DFT results

Compound; System; Functional; Remark; Result
an As vacancy with added NH near the interface of Al2O3 on As-terminated In0.5Ga0.5As(001); 1.1 Å into the In0.5Ga0.5As from interface 1, the upper As-terminated (001) face of In0.5Ga0.5As against Al2O3; DFT-HSE06; "one site in one model; one charge is only metastable; includes a wider rearrangement of the stack; this method missed its lab check"; "(+1/0) charge transition level above the VBM of In0.5Ga0.5As 1.36 eV; (+1/-1) charge transition level above the VBM of In0.5Ga0.5As 0.92 eV"
H interstitial near the interface of pseudomorphic In0.5Ga0.5As with InP(001); 3.1 Å into the In0.5Ga0.5As from interface 1, bonded to 1 As at charge +1, bonded to 1 Ga at charge -1; DFT-r2SCAN; "one site in one model; one charge is only metastable; its depth differs with its charge; the same calculation in HSE06 missed its lab check"; "(+1/-1) charge transition level above the VBM of In0.5Ga0.5As 0.56 eV; (0/-1) charge transition level above the VBM of In0.5Ga0.5As 0.29 eV"